Calculated properties

bare Si(100), with buckled dimers (p(2×2)), one impact of a neutral 5 eV H atom, incident along the normal, on a line that passes 1.79 Å from Si at the top and 0.84 Å from Si 1.4 Å below the top, slab at 0 K, at the moment of the greatest force on the projectile by RPBE on r²SCAN geometries (remark: not checked against measurements; one trajectory, not a mean) -> potential energy (relative to the slab at rest and the projectile far away) 4.65 eV